With r2SCANh, we obtain for tetragonal Ti4Ca2SrBaO12 (space group I4/mmm, No. 139) (remark: doubtful: it includes the strain energy of another functional's geometry) an energy of mixing from BaCaTi2O6 and SrCaTi2O6 in the P4/mmm structure of 2.541 meV/atom.